Simulation summary

TiB in Pnma | DFT (PBEsol) (remark: without LO-TO splitting) | highest zone-center phonon frequency 786 cm⁻¹
YAsS2 in Cm | PET-MAD-S 1.6+D3(BJ) (machine-learned potential) | shear modulus (Hill average) 16.88 GPa | Young's modulus (Hill average) 43.59 GPa | Poisson's ratio (Hill average) 0.292 | longitudinal speed of sound in a polycrystal 4.024 km/s | transverse speed of sound in a polycrystal 2.182 km/s | elastic Debye temperature 242.5 K
CsGeSbCl6 in P312 | DFT-LDA | lowest optical phonon at the zone centre (negative if imaginary) -45.66 cm⁻¹
Ni2In2SnSb in P-4m2 | rVV10 | volume 21.4 Å³ per atom
PtNi4 in I4/m, -4.5% uniaxial strain along [110], other dimensions held | DFT (r2SCAN) | lowest optical phonon at the zone centre (negative if imaginary) 167.0 cm⁻¹
ZnAgAsO4 in Cmcm | DFT (r2SCAN) | formation energy -1.19 eV per atom
NaLiCa2AsP in Pmm2, m/n superlattice, m = 1, n = 1 | r²SCAN+D3(BJ) | mean electronic relative permittivity 5.640 | long-wavelength refractive index (mean over directions) 2.375
B2 VRu in Pm-3m, +1% biaxial strain in the (110) plane | DFT (r2SCAN) | density 9.387 g/cm³ | mean distance to the nearest neighbour 2.577 Å | shortest distance from V to its first shell of neighbours 2.577 Å | longest distance from V to its first shell of neighbours 2.612 Å | strain normal to the (110) plane -1.009 %
MgCdO2 in R-3m | DFT-LDA | theoretical smallest direct gap 1.793 eV
cubic TiS2 in Fd-3m | DFT-LDA (remark: without LO-TO splitting) | highest zone-center phonon frequency 394 cm⁻¹
TiRuPtAl in I-4m2 | rSCAN | density of states within about 0.4 eV of the Fermi level 0.304 states/eV per atom
Cs2FeF5 in P4/mmm | MACE-MPA-0+D3(BJ) (machine-learned potential) | volume 23.5 Å³ per atom
IrPt5 in P2/m | DFT (r2SCAN) | lattice constant a 3.916 Å | lattice constant b 3.914 Å | lattice constant c 6.230 Å | density 21.39 g/cm³ | mean distance to the nearest neighbour 2.757 Å | mean distance from Ir to its 12 nearest neighbours 2.763 Å
As2Se3 in R-3m, (0001)-plane biaxial strain: +3.6%, cell clamped out of plane | DFT-LDA | energy relative to the unstrained cell 25.37 meV/atom | mean in-plane stress, positive in tension 4.912 GPa
Cd3ZnS3Te in Pm | MN15-L | hole mass (harmonic mean over directions) 0.346 m_e
Hg2SnSiP4 in I-4 | hybrid DFT (HSE06) | formation energy -0.08 eV per atom